DFT results

At the LDA level, Cu2Al3 in P-3m1 shows a near-Fermi-level density of states (DOS, window half-width ≈ 0.2 eV) of 0.270 states/eV per atom.

According to HSE06, the (10-10) facet of β-strontium cyanamide in R-3m (slab thickness = 4.6 Å) has a conduction band minimum below the vacuum level of 1.98 eV.

At the DSH level, BiSrBaAt in R3m shows a calculated largest E_g near the Fermi energy of 1.818 eV and a calculated energy separation between the highest filled and lowest empty states of 1.818 eV.

At the vdW-DF2 level, V2Ti2ZrN5 in R-3m shows a near-Fermi-level density of states (DOS, window half-width ≈ 0.4 eV) of 0.623 states/eV per atom.

According to r²SCAN+rVV10, Ni substituting for W in 2H-WSe2 in P63/mmc (1 in 18) has a total spin magnetic moment of the cell of 4 μB and a largest on-site spin moment of 1.274 μB.

At the N12 level, a neutral As-on-Se antisite (site 1 of 2) in Sc5AsSe4 in Immm (30-atom cell) shows a near-Fermi-level density of states (DOS, window half-width ≈ 0.4 eV) of 0.568 states/eV per atom.

At the r2SCAN level, the (110) facet of NiPdHf in I4mm (slab thickness = 4.6 Å) shows a near-Fermi-level density of states (DOS, window half-width ≈ 0.2 eV) of 0.652 states/eV per atom.

According to DSH, SnZnNa2Te4 in I-4 has a calculated largest E_g near the Fermi energy of 2.436 eV and a calculated energy separation between the highest filled and lowest empty states of 2.436 eV.

According to r²SCANh, Ga3InSr2O8 in R-3m has an average volume per atom of 13.0 Å3/atom.

At the PET-MAD-S 1.6 (machine-learned potential) level, TaYN2 in Pnma shows a G_Hill of 134.1 GPa, a VRH Young's modulus of 330.1 GPa, a Poisson's ratio (Voigt–Reuss–Hill average) of 0.231, a speed of sound (longitudinal, polycrystalline) of 6.232 km s⁻¹, a polycrystalline shear wave velocity of 3.686 km s⁻¹ and a Debye temperature Θ_D from the average sound velocity of 523.4 K.

At the TM level, a neutral Co vacancy in AlCoBe4 in F-43m (relative to the pure elements, supercell of 48 atoms) shows an E_f of 4.34 eV.

At the HSE06 level, a neutral Al vacancy (site 3 of 8) in Al8PAs5Sb2 in Cm (32-atom cell, from the pure elements) (remark: doubtful: it includes the strain energy of another functional's geometry) shows an E_f of 4.71 eV.